Task: estimate the harmonic transition-state theory on optB88-vdW//rev-vdW-DF2 result for the reaction CCHCHCC* → CHCHCC* + C* on Al/Co-terminated CoAl(110) (remark: the same calculation in rev-vdW-DF2 missed its lab check on barriers).
Answer: log10 of the site-normalized backward rate constant in s⁻¹ at unit coverages, 300 °C 2.7